DFT results

[BLYP+D3(BJ)-ATM] BeZn3Te4 (#215), +3% biaxial strain in the (001) plane: cell volume per atom = 27.1 Å³ per atom
[r2SCAN+D3(BJ)] PtTe (#166), +0.8% biaxial strain in the (0001) plane: lattice strain Δd/d_0 of the (0001) planes = -1.033 %